ZnAsTe (space group Pmn21), on the lattice of CoAsTe by HISS → computed band gap 0.00 eV